{"compound": "ordered Sc0.25Al0.5Ga0.25N", "space_group": "Pmm2, #25", "method": "HSE06 hybrid DFT", "theoretical smallest direct gap [eV]": 3.834}